Computed values

Within rev-vdW-DF2, Ge2NbAsTe5 [P3m1] is found to have an electronic density of states near the Fermi level (within about 0.2 eV) of 0.517 states/eV per atom.

Within DFT (PBEsol), half-Heusler MgCuBi ((110)-plane biaxial strain: +2.25%) is found to have an electronic density of states near the Fermi level (within about 0.2 eV) of 0.209 states/eV per atom, an average electron speed at the Fermi level of 7.465 10⁵ m/s, an energy difference ΔE with respect to the unstrained lattice of 6.961 meV per atom and a mean biaxial stress (tension positive) of 2.365 GPa.

Within DFT (PBEsol), Zn$_{3}$PBi [Pmm2, #25] ((001)-plane biaxial strain: +1.6%) is found to have an electronic density of states near the Fermi level (within about 0.2 eV) of 0.237 states/eV per atom and a mean biaxial stress (tension positive) of 0.792 GPa.

Within BLYP, RuVO4 [Cmmm] is found to have an electronic density of states near the Fermi level (within about 0.2 eV) of 0.713 states/eV per atom.